Computed values

With HSE06, we obtain for Ga on In's site next to Mo on In's site in bixbyite In2O3 (space group Ia-3) (charge +1, spin 1, on the In site with 6 O at a mean 2.18 Å and the In site with 6 O at a mean 2.19 Å, about C1 symmetry, nucleus: Mo with 6 O at 2.00 to 2.17 Å, part of the defect and with the most spin) (remark: not checked against measurements) an eQV_zz/h for ⁹⁵Mo of 7.55 MHz and an electric field gradient asymmetry parameter of 0.35.

With HSE06, we obtain for Mo on Zr's site in monoclinic ZrO2 (space group P21/c) (charge -1, spin 3/2, about C1 symmetry, nucleus: Mo with 6 O at 2.03 to 2.25 Å, part of the defect and with the most spin) (remark: not checked against measurements) an eQV_zz/h for ⁹⁵Mo of -1.16 MHz and an electric field gradient asymmetry parameter of 0.58.